- SiCl$_{2}$OH_ads → SiClOH_ads + Cl_ads on silicon-terminated tetragonal MoSi$_{2}$(112): harmonic transition-state theory on rev-vdW-DF2 (remark: this method missed its lab check on barriers; the saddle has no imaginary mode on a rigid slab) log10 k$_{f}$(200 °C) in s⁻¹ 11.1, log10 k$_{f}$(300 °C) in s⁻¹ 11.4, log10 k$_{f}$(400 °C) in s⁻¹ 11.6, log10 of the reverse rate constant in s⁻¹ at 300 °C, per site at unit coverages 8.7
- dissociation of Zn(acac)* into Zn* and acac* on Ir(111), acac: acetylacetonate: harmonic transition-state theory on r2SCAN+rVV10//rev-vdW-DF2 (remark: the same calculation in rev-vdW-DF2 missed its lab check on barriers) log10 k$_{f}$(200 °C) in s⁻¹ 5.6, log10 k$_{f}$(300 °C) in s⁻¹ 7.1, log10 k$_{f}$(400 °C) in s⁻¹ 8.1, log10 of the reverse rate constant in s⁻¹ at 300 °C, per site at unit coverages 10.1
- reaction MoH2Cp2* + H* → MoHCp2* + H2* on Mo(111): harmonic transition-state theory on RPBE//rev-vdW-DF2 (remark: the barrier may be far too high, as the path may not begin at the reactant's lowest pose) common logarithm of the rate constant of the forward reaction in s⁻¹ per site, at 200 °C and unit coverages -0.1, common logarithm of the rate constant of the forward reaction in s⁻¹ per site, at 300 °C and unit coverages 2.2, common logarithm of the rate constant of the forward reaction in s⁻¹ per site, at 400 °C and unit coverages 3.9, log10 of the reverse rate constant in s⁻¹ at 300 °C, per site at unit coverages -4.7
- PF* → F* + P* on Ru(0001): harmonic transition-state theory on r2SCAN+rVV10//rev-vdW-DF2 (remark: the same calculation in rev-vdW-DF2 missed its lab check on barriers) log10 k$_{f}$(200 °C) in s⁻¹ 3.0, log10 k$_{f}$(300 °C) in s⁻¹ 4.8, log10 k$_{f}$(400 °C) in s⁻¹ 6.0, log10 of the reverse rate constant in s⁻¹ at 300 °C, per site at unit coverages 4.2
- the reaction Ir(Cp)* → Ir(cyclo[CCHCHCHCH])* + H* on Al/Ir-terminated IrAl(110): harmonic transition-state theory on rev-vdW-DF2 (remark: this method missed its lab check on barriers) log10 k$_{f}$(200 °C) in s⁻¹ 1.3, log10 k$_{f}$(300 °C) in s⁻¹ 3.1, log10 k$_{f}$(400 °C) in s⁻¹ 4.4, log10 of the reverse rate constant in s⁻¹ at 300 °C, per site at unit coverages 4.6
- reaction RuCl4* + Si* → RuCl3* + SiCl* on Ru/Si-terminated CsCl-type RuSi(110): harmonic transition-state theory on rev-vdW-DF2 (remark: this method missed its lab check on barriers; the barrier may be too low, as DFT didn't follow the whole path) common logarithm of the rate constant of the forward reaction in s⁻¹ per site, at 200 °C and unit coverages 7.5, common logarithm of the rate constant of the forward reaction in s⁻¹ per site, at 300 °C and unit coverages 8.3, common logarithm of the rate constant of the forward reaction in s⁻¹ per site, at 400 °C and unit coverages 9.0, log10 of the reverse rate constant in s⁻¹ at 300 °C, per site at unit coverages 2.2
- decomposition of adsorbed Al(CH$_{3}$)$_{3}$I to adsorbed Al(CH$_{3}$)$_{2}$I and adsorbed CH$_{3}$ on the Cu(111) surface: harmonic transition-state theory on RPBE//rev-vdW-DF2 (remark: an adsorbate has partly split) log10 k$_{f}$(200 °C) in s⁻¹ 2.5, log10 k$_{f}$(300 °C) in s⁻¹ 4.1, log10 k$_{f}$(400 °C) in s⁻¹ 5.2
- Langmuir–Hinshelwood step cyclo[C(CHCH)CHCHCHCH](a) + O(a) → cyclo[C(CHC)CHCHCHCH](a) + OH(a) over Rh(111): harmonic transition-state theory on r2SCAN+rVV10//rev-vdW-DF2 (remark: the same calculation in rev-vdW-DF2 missed its lab check on barriers; the slab's lower magnetic state isn't used) common logarithm of the rate constant of the forward reaction in s⁻¹ per site, at 200 °C and unit coverages -0.2, common logarithm of the rate constant of the forward reaction in s⁻¹ per site, at 300 °C and unit coverages 2.2, common logarithm of the rate constant of the forward reaction in s⁻¹ per site, at 400 °C and unit coverages 3.9, log10 of the reverse rate constant in s⁻¹ at 300 °C, per site at unit coverages 3.7
- Ti(NH$_{2}$)F*-to-Ti(HF)(NH)* step over the N/Ti-terminated TiN(100) facet: harmonic transition-state theory on rev-vdW-DF2 (remark: this method missed its lab check on barriers; probably too high; only an estimate, as no saddle converged; a reactant or product has no intact minimum) log10 k$_{f}$(200 °C) in s⁻¹ -15.5, log10 k$_{f}$(300 °C) in s⁻¹ -10.1, log10 k$_{f}$(400 °C) in s⁻¹ -6.3
- CH$_{2}$N_ad → HCN_ad + H_ad on Al-terminated γ-TiAl (110): harmonic transition-state theory on optB88-vdW//rev-vdW-DF2 (remark: the same calculation in rev-vdW-DF2 missed its lab check on barriers) log10 k$_{f}$(200 °C) in s⁻¹ 7.2, log10 k$_{f}$(300 °C) in s⁻¹ 8.2, log10 k$_{f}$(400 °C) in s⁻¹ 9.0, log10 of the reverse rate constant in s⁻¹ at 300 °C, per site at unit coverages 5.9
- fragmentation of adsorbed SiI$_{2}$N(CH$_{3}$)$_{2}$ into N(CH$_{3}$)$_{2}$ and SiI$_{2}$ adspecies on Si-terminated TiSi$_{2}$(111), Strukturbericht C54: harmonic transition-state theory on RPBE//rev-vdW-DF2 log10 k$_{f}$(200 °C) in s⁻¹ 9.1, log10 k$_{f}$(300 °C) in s⁻¹ 9.9, log10 k$_{f}$(400 °C) in s⁻¹ 10.5, log10 of the reverse rate constant in s⁻¹ at 300 °C, per site at unit coverages 10.8
- reaction Ti(C2H5)CpCl2* → Ti(C2H4)CpCl2* + H* on Al-terminated Al3Ti(110): harmonic transition-state theory on rev-vdW-DF2 (remark: this method missed its lab check on barriers; a bond is so stretched that an adsorbate may be little more than its pieces; the barrier may be too low, as DFT didn't follow the whole path; the barrier may be far too high, as the path may not begin at the reactant's lowest pose) log10 k$_{f}$(200 °C) in s⁻¹ 3.8, log10 k$_{f}$(300 °C) in s⁻¹ 5.3, log10 k$_{f}$(400 °C) in s⁻¹ 6.4
- C$_{2}$H$_{5}$* dissociation to C$_{2}$H$_{4}$* + H* at the (111) surface of nickel: harmonic transition-state theory on r2SCAN+rVV10//rev-vdW-DF2 (remark: the same calculation in rev-vdW-DF2 missed its lab check on barriers) log10 k$_{f}$(200 °C) in s⁻¹ 10.7, log10 k$_{f}$(300 °C) in s⁻¹ 11.0, log10 k$_{f}$(400 °C) in s⁻¹ 11.3, log10 of the reverse rate constant in s⁻¹ at 300 °C, per site at unit coverages 7.7
- BN(CH$_{3}$)$_{2}$* dissociation to N(CH$_{3}$)$_{2}$* + B* at the (110) surface of tungsten: harmonic transition-state theory on RPBE//rev-vdW-DF2 log10 k$_{f}$(200 °C) in s⁻¹ -0.3, log10 k$_{f}$(300 °C) in s⁻¹ 2.0, log10 k$_{f}$(400 °C) in s⁻¹ 3.6, log10 of the reverse rate constant in s⁻¹ at 300 °C, per site at unit coverages 7.0
- the reaction SiH2Cl* → SiH2* + Cl* on Si-terminated TaSi2(10-12): harmonic transition-state theory on r2SCAN+rVV10//rev-vdW-DF2 (remark: the same calculation in rev-vdW-DF2 missed its lab check on barriers) log10 k$_{f}$(200 °C) in s⁻¹ 8.9, log10 k$_{f}$(300 °C) in s⁻¹ 9.6, log10 k$_{f}$(400 °C) in s⁻¹ 10.1, log10 of the reverse rate constant in s⁻¹ at 300 °C, per site at unit coverages 5.3
- bond scission in MoO(HCl)(NH$_{2}$)Cl$_{2}$* to give MoO(NH$_{2}$)Cl$_{2}$* and HCl* on a β-Mo$_{2}$N(001) slab terminated by Mo and N atoms: harmonic transition-state theory on optB88-vdW//rev-vdW-DF2 (remark: the same calculation in rev-vdW-DF2 missed its lab check on barriers; the saddle is mainly another motion than the bond's breaking) log10 k$_{f}$(200 °C) in s⁻¹ 6.8, log10 k$_{f}$(300 °C) in s⁻¹ 8.1, log10 k$_{f}$(400 °C) in s⁻¹ 9.1, log10 of the reverse rate constant in s⁻¹ at 300 °C, per site at unit coverages 7.0
- WOF$_{3}$_ads → WF$_{3}$_ads + O_ads on silicon-terminated tetragonal WSi$_{2}$(112): harmonic transition-state theory on rev-vdW-DF2 (remark: this method missed its lab check on barriers; a much lower path may exist) log10 k$_{f}$(200 °C) in s⁻¹ -2.2, log10 k$_{f}$(300 °C) in s⁻¹ 0.4, log10 k$_{f}$(400 °C) in s⁻¹ 2.2
- loss of one N(CH$_{3}$)$_{2}$ ligand from Al(N(CH$_{3}$)$_{2}$)2(Me-amd)* to give Al(N(CH$_{3}$)$_{2}$)(Me-amd)* + N(CH$_{3}$)$_{2}$* on Al$_{3}$Sc(111) (Al/Sc-terminated), Me-amd: N,N'-dimethylacetamidinate: harmonic transition-state theory on RPBE//rev-vdW-DF2 (remark: the barrier may be too low, as DFT didn't follow the whole path) log10 k$_{f}$(200 °C) in s⁻¹ 7.7, log10 k$_{f}$(300 °C) in s⁻¹ 8.5, log10 k$_{f}$(400 °C) in s⁻¹ 9.2, log10 of the reverse rate constant in s⁻¹ at 300 °C, per site at unit coverages 2.3, log10 of the reactive sticking coefficient at 300 °C -13.9
- Ni(CO)$_{2}$* → Ni(CO)* + CO* on Ni-terminated δ-Ni$_{2}$Si(100) (b < a < c): harmonic transition-state theory on r2SCAN+rVV10//rev-vdW-DF2 (remark: the same calculation in rev-vdW-DF2 missed its lab check on barriers) log10 k$_{f}$(200 °C) in s⁻¹ 11.5, log10 k$_{f}$(300 °C) in s⁻¹ 11.8, log10 k$_{f}$(400 °C) in s⁻¹ 12.0, log10 of the reverse rate constant in s⁻¹ at 300 °C, per site at unit coverages 8.4
- MoF$_{2}$* → MoF* + F* on the Si-terminated Mo$_{3}$Si(110) surface: harmonic transition-state theory on rev-vdW-DF2 (remark: this method missed its lab check on barriers) log10 k$_{f}$(200 °C) in s⁻¹ 11.7, log10 k$_{f}$(300 °C) in s⁻¹ 11.8, log10 k$_{f}$(400 °C) in s⁻¹ 11.9, log10 of the reverse rate constant in s⁻¹ at 300 °C, per site at unit coverages 7.5
- the reaction Al(C2H5)(EtCp)* → Al(C2H5)* + (EtCp)* on Al/Co-terminated CoAl(110): harmonic transition-state theory on RPBE//rev-vdW-DF2 (remark: the program warned about an electronic state; the saddle has no imaginary mode on a rigid slab) log10 k$_{f}$(200 °C) in s⁻¹ 10.7, log10 k$_{f}$(300 °C) in s⁻¹ 11.1, log10 k$_{f}$(400 °C) in s⁻¹ 11.4
- NH(a) → H(a) + N(a) dissociation step on the Si/Ti-terminated Ti$_{5}$Si$_{3}$(0001) facet: harmonic transition-state theory on optB88-vdW//rev-vdW-DF2 (remark: the same calculation in rev-vdW-DF2 missed its lab check on barriers; the program warned about an electronic state) log10 k$_{f}$(200 °C) in s⁻¹ 3.4, log10 k$_{f}$(300 °C) in s⁻¹ 5.1, log10 k$_{f}$(400 °C) in s⁻¹ 6.3, log10 of the reverse rate constant in s⁻¹ at 300 °C, per site at unit coverages -6.0